DFT results

r2SCAN molecular dynamics predicts that one impact of a neutral 15 eV Ar atom on chlorine-terminated Si₀.₅Ge₀.₅ (100) in the 2×1 reconstruction with singly capped dimer atoms (normally incident, offset 0.1 Å from the centre of the widest interatomic gap at the top, straight-line path 1.85 Å from one Ge 1.2 Å below the top and 0.23 Å from a second Ge 2.5 Å below the top, Ts = 0 K, depth positive into the host from its highest atom, negative above) (remark: one trajectory, not a mean) has a potential energy gained by the system at time 1.3 fs of -0.03 eV, a potential energy gained by the system at time 8.9 fs of 0.02 eV, a potential energy gained by the system at time 16.6 fs of 0.30 eV, a potential energy gained by the system at time 24.3 fs of 0.82 eV, a potential energy gained by the system at time 32.2 fs of 1.09 eV and a potential energy gained by the system at time 40.2 fs of 0.81 eV.

r2SCAN molecular dynamics gives the recoil ejection of HfBr from the surface of reconstructed bare monoclinic HfO₂(001) with O then replaced by 2 Br at 0.9 per nm² (outward-normal kick to the whole HfBr group incl. shared ligands, 5 Hf-O and 2 Br-Hf bonds to the surface, Hf 1.92 Å below the highest atom, 1.06 nm² cell, 0 K, one trajectory, 20.49 eV recoil) a potential energy gained by the system at time 14.5 fs of 1.63 eV, a potential energy gained by the system at time 28.95 fs of 3.54 eV, a potential energy gained by the system at time 41.56 fs of 4.95 eV, a potential energy gained by the system at time 57.33 fs of 6.44 eV, a potential energy gained by the system at time 76.38 fs of 7.89 eV and a potential energy gained by the system at time 94.59 fs of 9.60 eV.

r2SCAN molecular dynamics predicts that one impact of a neutral 25 eV Kr atom on clean Mo(110) (impact along the surface normal, target point offset 0.1 Å from the highest Mo, initial lateral distances 0.10 Å to top Mo and 1.47 Å to subsurface Mo (2.1 Å deep), substrate temperature 0 K, depths referenced to the highest host atom, positive inward) (remark: one trajectory, not a mean) has a potential energy gained by the system at time 79.9 fs of 10.63 eV, a potential energy gained by the system at time 119.8 fs of 16.68 eV, a potential energy gained by the system at time 155 fs of 18.34 eV, a potential energy gained by the system at time 191 fs of 14.25 eV, a potential energy gained by the system at time 231.3 fs of 8.52 eV and a potential energy gained by the system at time 690 fs of 6.77 eV.

r2SCAN molecular dynamics predicts that one impact of a neutral 50 eV Ar atom on Cl/Si(100)-(2×1) (two Cl per dimer, one on each atom) (incident at 30° from the normal, on a line that passes 1.19 Å from Cl 1.9 Å above the top and 1.03 Å from Si 1.2 Å below the top, slab at 0 K, depths below the host's highest atom, negative above it) (remark: one trajectory, not a mean) has a potential energy gained by the system at time 340 fs of 24.35 eV and a potential energy gained by the system at time 466 fs of 21.74 eV.

r2SCAN molecular dynamics gives one impact of a neutral 5 eV O atom on clean Cu(111) (normally incident, aimed 0.71 Å from one top-layer Cu atom and 1.90 Å from another, substrate temperature 0 K, depths relative to the highest substrate atom, negative above it) (remark: the total energy wasn't well conserved; one trajectory, not a mean) a potential energy gained by the system at time 40.4 fs of -3.27 eV, a potential energy gained by the system at time 47.9 fs of -2.77 eV, a potential energy gained by the system at time 89.8 fs of -1.31 eV, a potential energy gained by the system at time 133.6 fs of -0.61 eV, a potential energy gained by the system at time 184.5 fs of -2.52 eV and a potential energy gained by the system at time 271 fs of 0.78 eV.